DFT results

Compound & Method & Remark & Top optical phonon [cm⁻¹] \\
\hline
tetrataenite (FeNi) & DFT (PBEsol) & without LO-TO splitting & 301 \\